{"formula": "AgCu2SbTe4", "sg": "I-42m", "case": "(110)-plane biaxial strain: -1.5%", "xc": "DFT-HSE06", "remark": "doubtful", "computed band gap [eV]": 0.33}